DFT results

Hf2C (No. 164) by r²SCAN -> number of 5d electrons per hafnium atom in filled states 2.9, normalized first moment of the occupied Hf 5d projected density of states about EF -2.30 eV, number of 2p electrons per carbon atom in filled states 3.3, normalized first moment of the occupied C 2p projected density of states about EF -3.44 eV
Sc2PdAl (No. 123) by r²SCAN -> bulk modulus B 98 GPa
LaY4P5 (No. 71) by r²SCAN -> CIELAB lightness L* 65, a* coordinate in CIELAB color space 2, CIE b* 0.00, chroma (C*ab) 2
Zr2MnGa8 (No. 123) by r2SCAN + SOC -> MAE per unit volume -0.30 MJ/m³, magnetic anisotropy energy (MAE) -0.34 meV per magnetic atom
Gd3FeO6 (No. 36) by r2SCAN+U shifted to the HSE06 gap -> photon energy at which the direct absorption coefficient reaches 1 μm⁻¹ 4.60 eV, calculated E_onset − Eg 0.26 eV, photon energy at which the direct absorption coefficient reaches 10 μm⁻¹ 4.80 eV, 589 nm absorption coefficient due to k-conserving transitions 0.00 per μm, maximum theoretical PV efficiency for a 0.5-micrometer-thick absorber (direct absorption only) 0.0 %
Zr2Ni2Zn (P4/mbm) by r²SCAN -> Re(ε) at 633 nm 0.12, imaginary part of the dielectric function at 633 nm 20
CaLa3Y2Te6 (No. 12) by r2SCAN+rVV10 -> first-neighbor distance r(Y–Te) 3.06 Å, first-neighbor distance r(Ca–Te) 3.10 Å, first-neighbor distance r(La–Te) 3.21 Å
Nb15MoO41 (No. 5) by r²SCAN -> first-neighbor distance r(Mo–O) 1.76 Å, first-neighbor distance r(Nb–O) 1.79 Å